First-principles data

1. Pd4Si in Cmmm: r2SCAN resistivity times mean free path along worst axis 16.7 ×10⁻¹⁶ Ω m²